1. Mn4GaAlC2 (P-6m2), (10-10) surface, ending in Al (out of Mn2Al) over 2 Mn (out of Mn2Ga) and 2 C: DFT-r2SCAN workfunction 4.43 eV
2. Ga2O3, Cl migration by the interstitial mechanism, β-phase, charge +1: RPA+ on HSE06's orbitals (remark: this method missed its lab check) migration energy along the [0 1 0] direction 0.34 eV
3. Ba2CoWO6 (Fm-3m), (111) surface, ending in half a plane of Co over BaO3, from the bulk band edges: r²SCAN+U electron affinity 1.73 eV
4. Hg2GeO4 (100) (Fddd, No. 70), terminated by 2 O over Hg2Ge: DFT-r2SCAN scalar surface stress ½ Tr f (positive if tensile) -0.3 N/m